Computed values

## Ca2Rh4GeAs3 in No. 115
r²SCAN results
average volume per atom: 17.7 Å3/atom

## PaPuMoO6 in No. 163
r²SCAN+U results
total magnetic moment per atom: 0.78 μ_B/atom